First-principles data

With DFT-LDA, we obtain for tetragonal intermetallic Y₃Ru₂Au (P4/mmm) (+3% [100] uniaxial strain) a DOS within ~0.2 eV of E_F of 0.544 states/eV per atom and a uniaxial stress (+ tensile, − compressive) of 3.621 GPa.
Calculations on V2In (I4/mmm) (+3% uniaxial strain along [001], other dimensions held) with HSE06 hybrid DFT yield a DOS within ~0.2 eV of E_F of 0.437 states/eV per atom, a mean Fermi velocity ⟨v_F⟩ of 5.547 10⁵ m/s, an E_strain of 9.202 meV atom⁻¹ and a uniaxial stress (+ tensile, − compressive) of 5.899 GPa.
With DFT (PBEsol), we obtain for tetragonal intermetallic Pt₂AuCu (P4/mmm) a DOS within ~0.2 eV of E_F of 0.912 states/eV per atom, a mean Fermi velocity ⟨v_F⟩ of 4.008 10⁵ m/s, a modulus of rigidity (Hill average) of 49.00 GPa, a Hill-averaged Young's modulus of 137.1 GPa, an elastic stiffness constant C11 of 267.6 GPa and an elastic stiffness constant C12 of 223.6 GPa.
With HSE06 hybrid DFT, we obtain for tetragonal intermetallic ZrAgGa₂ (P4/mmm) (at 1.5 GPa) a DOS within ~0.2 eV of E_F of 0.273 states/eV per atom and a mean Fermi velocity ⟨v_F⟩ of 7.951 10⁵ m/s.
Calculations on hexagonal MoTiS₂Te₂ (P6̄m2) with HLE17 yield a DOS within ~0.2 eV of E_F of 0.665 states/eV per atom and a highest spin magnetic moment among all atomic sites of 0.197 μ_B.
Calculations on rhombohedral lutetium sulfide (Lu₄S) (R3̄m) (fixed Sc₄S cell) with r²SCAN+SOC yield a DOS within ~0.2 eV of E_F of 0.916 states/eV per atom.
With r2SCAN meta-GGA, we obtain for tetragonal intermetallic Ni₄AuSn₃ (P4/mmm) (fixed Ni₄AuGa₃ cell) a DOS within ~0.2 eV of E_F of 0.353 states/eV per atom.
Calculations on rhombohedral intermetallic TiMo₆ (R3̄m) with GAM yield a DOS within ~0.2 eV of E_F of 0.501 states/eV per atom.
With r2SCAN meta-GGA, we obtain for monoclinic intermetallic Co₂NiIn₃ (C2/m) a DOS within ~0.2 eV of E_F of 0.611 states/eV per atom, a modulus of rigidity (Hill average) of 41.08 GPa, a Hill-averaged Young's modulus of 111.1 GPa, a Poisson's ratio (Hill) of 0.353, a v_L (polycrystal) of 4.394 km s⁻¹ and a polycrystalline shear wave velocity of 2.096 km s⁻¹.
Calculations on tetragonal VBaO₂H (P4/mmm) with r²SCAN+rVV10 yield a DOS within ~0.2 eV of E_F of 0.342 states/eV per atom, a spin polarization near the Fermi level of 100 % and a highest spin magnetic moment among all atomic sites of 1.818 μ_B.
With HSEsol, we obtain for Zr3Li3Cu2 (P-62m) a DOS within ~0.2 eV of E_F of 0.569 states/eV per atom.
Calculations on tetragonal intermetallic MoCu₆Zn (P4/mmm) with r²SCAN+rVV10 yield a DOS within ~0.2 eV of E_F of 0.662 states/eV per atom.
Calculations on cubic intermetallic HfPt₃ (Pm3̄m) (fixed VPt₃ cell) with DFT (PBEsol) yield a DOS within ~0.2 eV of E_F of 0.072 states/eV per atom.
With BEEF-vdW, we obtain for monoclinic Ta₂PdS₄Se₂ (C2/m) a DOS within ~0.2 eV of E_F of 0.167 states/eV per atom.
Calculations on cubic titanium phosphide (Ti₃P) (Pm3̄n) with HSE06 hybrid DFT yield a DOS within ~0.2 eV of E_F of 1.054 states/eV per atom.
With optB88-vdW, we obtain for trigonal intermetallic TiCuAl₃ (P3m1) a DOS within ~0.2 eV of E_F of 0.596 states/eV per atom.
Calculations on Ti2Hf2CN3 (Imm2) with DFT-LDA yield a DOS within ~0.2 eV of E_F of 0.329 states/eV per atom.
Calculations on SrAg2SnSi (I4mm) with DFT (PBEsol) yield a DOS within ~0.2 eV of E_F of 0.314 states/eV per atom, a modulus of rigidity (Hill average) of 32.22 GPa, a Hill-averaged Young's modulus of 83.94 GPa, an elastic stiffness constant C11 of 120.4 GPa, an elastic stiffness constant C12 of 26.92 GPa and an elastic stiffness constant C13 of 58.00 GPa.
Calculations on Ru3ZnSi2 (P4/mmm) with SCAN yield a DOS within ~0.2 eV of E_F of 0.597 states/eV per atom.
Calculations on rhombohedral intermetallic Mo₂Ru₄CuAl (R3̄m) with r²SCAN+SOC yield a DOS within ~0.2 eV of E_F of 0.228 states/eV per atom.
With DFT (PBEsol), we obtain for tetragonal cesium cobalt phosphide (CsCo₂P₂) (I4/mmm) a DOS within ~0.2 eV of E_F of 0.433 states/eV per atom.
With r2SCAN meta-GGA, we obtain for Ba2AuIn3 (Cm) a DOS within ~0.2 eV of E_F of 0.632 states/eV per atom.
With vdW-DF3-opt2, we obtain for trigonal Si₃GeSn₂ (P3m1) ((0001) plane strained biaxially by -2.25%) a DOS within ~0.2 eV of E_F of 0.038 states/eV per atom, an E_strain of 12.22 meV atom⁻¹ and a ⟨σ_∥⟩ (tension positive) of -3.435 GPa.
With r2SCAN meta-GGA, we obtain for rhombohedral molybdenum triboride (MoB₃) (R3̄m) a DOS within ~0.2 eV of E_F of 0.117 states/eV per atom.
Calculations on tetragonal WTaGeSi₃ (P4mm) ((100) plane strained biaxially by +1.6%, remaining dimensions unchanged) with rev-vdW-DF2 yield a DOS within ~0.2 eV of E_F of 0.240 states/eV per atom.
With HSE06 hybrid DFT, we obtain for cubic zirconium palladium boride (ZrPd₃B) (Pm3̄m) a DOS within ~0.2 eV of E_F of 0.626 states/eV per atom, an elastic stiffness constant C11 of 281.1 GPa, an elastic stiffness constant C12 of 135.3 GPa and an elastic stiffness constant C44 of -5.67 GPa.
With r²SCAN+SOC, we obtain for trigonal titanium niobium tantalum nitride (TiNb₂Ta₂N₅) (P3m1) (fixed TiNb₂Mo₂N₅ cell) a DOS within ~0.2 eV of E_F of 0.259 states/eV per atom.
Calculations on YAu2Ge2 (I4/mmm) (at 9 GPa) with TM yield a DOS within ~0.2 eV of E_F of 0.217 states/eV per atom.
Calculations on tetragonal intermetallic Ca₂Rh (I4/mmm) with r2SCAN meta-GGA yield a DOS within ~0.2 eV of E_F of 0.502 states/eV per atom, a mean Fermi velocity ⟨v_F⟩ of 6.274 10⁵ m/s, a directionally averaged bare plasma frequency of 4.868 eV, a basal-plane Drude plasma energy ħω_p of 4.918 eV, a ħω_p,c of 4.766 eV and a direction-averaged resistivity scaling figure of merit (ρ_0λ) of 15.19 10⁻¹⁶ Ω m².
With DFT-LDA, we obtain for trigonal AlGa₂N₂P (P3m1) ((112̄0) plane strained biaxially by -2%) a DOS within ~0.2 eV of E_F of 0.071 states/eV per atom.
Calculations on orthorhombic Mo₃ZrCN₃ (Amm2) (fixed ZrNb₃CN₃ cell) with r2SCAN meta-GGA yield a DOS within ~0.2 eV of E_F of 0.607 states/eV per atom.
With HSE06 hybrid DFT, we obtain for fcc Ir (Fm-3m) (+1.6% uniaxial strain along [110]) a DOS within ~0.2 eV of E_F of 0.729 states/eV per atom and a mean Fermi velocity ⟨v_F⟩ of 9.433 10⁵ m/s.